compound & space group & method & electronic DOS in a window of about ±0.4 eV centered on the Fermi energy [states/eV per atom] \\
\hline
RuAl$_6$ & Cmcm & vdW-DF-C09 & 0.277 \\
Pd4S & P-421c & DFT (LDA) & 0.646 \\